DFT results

## amorphous multicomponent oxide with In, Ga and Zn cations in a mole ratio of 1:2:1, In atom (bonded to 6 O; 3.88 Å from the defect) at an O vacancy holding one H (charge +1; as H on metal; the missing O was bonded to 1 In and 2 Ga; nearest metals Ga at 1.7 Å, In at 2.7 Å, Ga at 2.9 Å, Ga at 3.0 Å and Zn at 3.1 Å)
HSE06 on r²SCAN geometries results
remark: such values missed their lab check, which had only other elements; a learned potential made the glass
¹¹⁵In NMR quadrupolar coupling parameter C_Q: -132 MHz

## amorphous In-Ga mixed oxide with a molar In-to-Ga ratio of 1:5, O atom (bonded to 2 Ga; 2.56 Å from the defect) at an O vacancy holding one H (charge +1; as H on metal; the missing O was bonded to 3 Ga; nearest metals Ga at 1.5 Å, Ga at 1.9 Å, Ga at 3.4 Å, Ga at 3.6 Å and Ga at 3.6 Å)
LAK on r²SCAN geometries results
remark: such values missed their lab check; a learned potential made the glass; includes a lasting rearrangement of the glass
C_Q(¹⁷O): -6.94 MHz

## W [#229], ordered alloy formed by replacing 1 out of every 16 W atoms with P, W15P cell in Pm-3m, no net charge, uniaxial-stress tension in [100], other stress components zero
r²SCAN results
elastic strain energy per atom under a tensile strain of 1%: 1.7 meV per atom
elastic strain energy per atom under a tensile strain of 2.5%: 10.3 meV per atom
elastic strain energy per atom under a tensile strain of 5%: 38.2 meV per atom
elastic strain energy per atom under a tensile strain of 7.5%: 79.4 meV per atom
elastic strain energy per atom under a tensile strain of 10%: 130.0 meV per atom
elastic strain energy per atom under a tensile strain of 12.5%: 185.9 meV per atom

## F/NH-terminated β-Si3N4(0001) (6.0 F/nm², 6.0 NH/nm²), etch step (*N)2SiF2 + Cl(g) → (*N)SiClF2 + *N• (Cl• breaking the Si-N back bond, from the Si side; once the site has reacted with 1 HF; the site also has a dative bond to *NH2), periodic surface cell, 1.50 nm² in area
HSE06-D3(BJ)//r²SCAN+rVV10 with a ωB97M-V cluster correction results
remark: r2SCAN+rVV10 missed its lab check on barriers; any barrier to the etchant's arrival is left out; semilocal DFT tends to lower or remove radicals' barriers; the gas has taken charge in one state, which semilocal DFT tends to put too low; the saddle covers only a later part of the step; the saddle may be that of another motion
activation barrier relative to the adsorbed state: 0.08 eV
effective activation energy Ea,eff (largest uphill climb from any state to a later one): 0.12 eV

## Ge(111):H (1 H per top Ge), etch step (*Ge)SiH2F → *GeF + SiH2(g) (SiH2 leaving), simulation box with 1.25 nm² in-plane area
HSE06-D3(BJ)//r²SCAN+rVV10 with a ωB97M-V cluster correction results
remark: r2SCAN+rVV10 missed its lab check on barriers; a lower path may exist; other bonds change too; the products lie above the transition state; the saddle covers only part of the step
activation energy Ea: 2.79 eV
overall activation barrier including desorption (largest uphill energy difference from any state to a later one): 3.63 eV

## wurtzite AlN [#186], complex formed by a substitutional Zr impurity at the Al site and a substitutional Ti impurity at the Al site, charge -1, spin 1/2, about Cs symmetry, nucleus: N with 3 Al at 1.87 to 1.89 Å, 1 Ti at 2.09 Å and 1 Zr at 2.59 Å, 2.59 Å from the atom with the most spin
DD-PBE0 on HSE06 geometries results
remark: the ground state is unsure; the sign means little, as η is near 1
¹⁴N quadrupole coupling constant e²qQ/h: 0.80 MHz

## polar o-phase (Pca21) Hf0.5Zr0.5O2 (111) layer between two grounded Ir (111) contacts, 6 cation planes thick, ordered alloy, fcc Ir strained to fit the film, abrupt single-domain model, polarization counted from cubic fluorite, with 1/2 O added for each outermost cation at its top interface, polarized toward the top interface
r²SCAN+rVV10 results
remark: not checked against measurements
internal electric field along the film normal (positive along the polarization): 3.0 MV/cm

## isolated slab with 6 metal-atom layers built from bulk antipolar Pbca Hf0.5Zr0.5O2 in the (100) orientation, indexed using lattice parameters 10.0, 5.2 and 5.1 Å, alternating planes of hafnium and zirconium, uptake of 3 H2O per 27 Å² cell on each face
LDA on r²SCAN+rVV10 geometries results
remark: not checked against measurements; some molecules are loosely bound and turn easily; sensitive to the arrangement of H
absolute vacuum-level difference between the two surfaces: 0.00 eV